Cu2InAlO4 (copper indium aluminum oxide) [#12]
functional: HSE06
calculated bandgap energy: 2.36 eV

NaAsTi2O6 [C2/m]
functional: PBEsol+U
calculated bandgap energy: 2.43 eV